MnAl2Te4 in I-42m by r2SCAN+rVV10 => magnetic moment per atom 0.0 Bohr magnetons per atom